HSE06 predicts that CsF4Sc (space group Pmmn, orthorhombic) has a theoretical band gap of 8.59 eV.